{"formula": "R8 Si", "sg": "R-3", "case": "Ge substituting for Si (site 2 of 2), 1 in 32", "xc": "r²SCAN", "energy of substitution [eV]": 0.22}
{"formula": "kesterite Ag2ZnSiSe4", "case": "(100) surface plane, 9.0 Å slab", "xc": "GGA-PBE", "conduction band minimum below the vacuum level [eV]": 4.32}
{"formula": "monoclinic Zn2SnSiN4", "sg": "Pc, no. 7", "xc": "HSE06+D3(BJ)", "theoretical bandgap energy [eV]": 2.73}
{"formula": "orthorhombic HfIrSi2", "sg": "Pmn2_1, no. 31", "case": "(110) surface plane, 9.9 Å slab", "xc": "GGA-PBEsol", "E_vac − EF [eV]": 4.76}